theta-Al2O3 in C2/m, Hf on Al's site next to a vacancy of Al, charge +1, spin 3/2, on the Al site with 4 O at a mean 1.77 Å and the Al site with 4 O at a mean 1.77 Å, about Cs symmetry, nucleus: Al with 6 O at 1.81 to 2.01 Å, 3.51 Å from the atom with the most spin
functional: HSE06
remark: the ground state is unsure; the isotropic part lacks core polarization
smallest-magnitude principal value of the ²⁷Al hyperfine tensor: -6.43 MHz
intermediate-magnitude principal value of the ²⁷Al hyperfine tensor: -7.66 MHz
largest-magnitude principal value of the ²⁷Al hyperfine tensor: -8.17 MHz

wurtzite aluminium nitride in P63mc, hexagonal, complex of Al-site Li and Al-site Be, charge -1, spin 1, about C1 symmetry, nucleus: Al with 4 N at 1.87 to 1.91 Å, 4.58 Å from the atom with the most spin
functional: HSE06
remark: the isotropic part lacks core polarization
smallest-magnitude principal value of the ²⁷Al hyperfine tensor: -12.0 MHz
intermediate-magnitude principal value of the ²⁷Al hyperfine tensor: -13.3 MHz
largest-magnitude principal value of the ²⁷Al hyperfine tensor: -13.6 MHz